When NaMn3O6 in Cmcm (metal: Na, role: cathode, start: crystal) is calculated with DFT (r2SCAN), the gravimetric Na capacity (1.5 V lower cut-off) is 189 mAh/g and the volume change on Na uptake down to 1.5 V is 6 %.